Within HSE, Cs₂CdSe₂ in Ibam is found to have an atomic volume of 39.4 Å³/atom.
Within HSE, ZnCd3SeTe3 in R3m is found to have an atomic volume of 32.2 Å³/atom.
YPO₂S in P3m1 was studied in r2SCAN+rVV10, where its atomic volume equals 15.7 Å³/atom.
Within rSCAN, Hg₂SSe in P4̄m2 is found to have an atomic volume of 27.9 Å³/atom.